Simulation summary

orthorhombic MnIn2TeO8 in Cmmm, orthorhombic, cadmium atom occupying an indium lattice site (Cd_In), site fraction 1/4 by r2SCAN → a-axis length 6.609 Å, lattice parameter b 6.938 Å, lattice constant c 6.180 Å, average distance from the dopant site to its 6 nearest neighbors 2.201 Å, relative variation of the volume per atom 0.884 %